Ti2Ag3 (space group I4/mmm) was studied in GGA-PBEsol, where its frequency of the lowest Γ-point optical mode (negative values denote imaginary frequencies) equals 91.40 cm^-1.
Within GLLB-SC, SrPb5Te6 (space group C2/m) (+1.5% biaxial strain in the (001) plane) is found to have a theoretical direct band gap of 1.952 eV.